Calculated properties

When a 2D sheet of GaTe (gallium monotelluride) is calculated with LDA, the CBM depth below vacuum is 3.82 eV.
We ran LDA on a 2D sheet of GaInTe2 (remark: doubtful) and found that its CBM depth below vacuum is 4.17 eV.
We ran PBE on a 2D sheet of Bi2S3 (bismuth sulphide) (in-plane εxx = εyy = +1.2%) and found that its CBM depth below vacuum is 5.51 eV.
We ran LDA+SOC on a 2D sheet of PtSSe (in-plane εxx = εyy = +2%) (remark: doubtful) and found that its CBM depth below vacuum is 5.14 eV.
We ran rSCAN on a 2D sheet of AgBiClP (in-plane εxx = εyy = -1%) (remark: doubtful) and found that its CBM depth below vacuum is 3.61 eV.
When a sheet of InGaNb2S4Se4 (on the lattice of ScInNb2S4Se4) is calculated with HSE06 (remark: doubtful), the CBM depth below vacuum is 5.32 eV.
When a 2D sheet of MoTe2 (molybdenum(IV) telluride) is calculated with HSE06, the CBM depth below vacuum is 3.52 eV.
We ran r²SCAN+rVV10 on a 2D sheet of MoS2Se2W (in-plane εxx = εyy = +0.8%) (remark: doubtful) and found that its CBM depth below vacuum is 3.95 eV.
We ran SCAN on a sheet of Sb2S3 (+1.6% uniaxial strain along a shortest lattice vector) and found that its CBM depth below vacuum is 5.31 eV.
When a 2D sheet of S4SnZr (at the lattice parameters of ZrSnSe4) is calculated with HSE06, the CBM depth below vacuum is 6.11 eV.
When a 2D sheet of GeSe (germanium(II) selenide) is calculated with HSE06@PBE, the CBM depth below vacuum is 3.14 eV.
When a sheet of Mo2Se3Te is calculated with r2SCAN (remark: doubtful), the CBM depth below vacuum is 3.72 eV.
When a 2D sheet of Br6SnZn is calculated with PBEsol, the CBM depth below vacuum is 4.99 eV.
When a 2D sheet of PbSSeSn is calculated with LDA (remark: doubtful), the CBM depth below vacuum is 3.09 eV.
When a 2D sheet of MoS2Te2W is calculated with r2SCAN, the CBM depth below vacuum is 3.88 eV.
We ran PBE on a sheet of WMoS4 (+1.5% uniaxial strain along a shortest lattice vector) and found that its CBM depth below vacuum is 4.19 eV.
When a sheet of GeScSbTe4 is calculated with LDA (remark: doubtful), the CBM depth below vacuum is 5.17 eV.
We ran HSE06@PBE on a 2D sheet of Br4ClGe4N (remark: doubtful) and found that its CBM depth below vacuum is 3.25 eV.
We ran PBE+U on a 2D sheet of MoO3 (molybdic anhydride) and found that its CBM depth below vacuum is 6.56 eV.
We ran r²SCAN+rVV10 on a sheet of Sn3ZnO4 (remark: doubtful) and found that its CBM depth below vacuum is 2.75 eV.
When a 2D sheet of Bi5SbSeTe8 (in-plane εxx = εyy = +1%) is calculated with revPBE+D3(BJ), the CBM depth below vacuum is 4.62 eV.
When a sheet of ZrPtS4 (-2% uniaxial strain in its plane, at right angles to a shortest lattice vector) is calculated with HSE06@PBE, the CBM depth below vacuum is 4.86 eV.
When a 2D sheet of Cd2Cl6Zn is calculated with WC, the CBM depth below vacuum is 3.71 eV.
When a 2D sheet of MoSTe is calculated with r2SCAN (remark: doubtful), the CBM depth below vacuum is 3.49 eV.